{"compound": "Li2SrTa2O7", "space_group": "I4/mmm", "method": "DFT-r2SCAN", "hole mass (harmonic mean over directions) [m_e]": 1.558}
{"compound": "Ta3VO10", "space_group": "Pm", "system": "+3% biaxial strain in the (001) plane", "method": "DFT-PBEsol", "hole mass (harmonic mean over directions) [m_e]": 2.898, "energy relative to the unstrained cell [meV/atom]": 18.18, "mean in-plane stress, positive in tension [GPa]": 7.097}
{"compound": "Al4P3As", "space_group": "R3m", "system": "+4.5% shear strain between [0001] and [11-20]", "method": "DFT-PBE", "hole mass (harmonic mean over directions) [m_e]": 0.337, "energy relative to the unstrained cell [meV/atom]": 5.418, "shear stress [GPa]": 1.795}
{"compound": "AlSc3O6", "space_group": "R3", "system": "-1.5% uniaxial strain along [0001]", "method": "AM05", "hole mass (harmonic mean over directions) [m_e]": 1.242}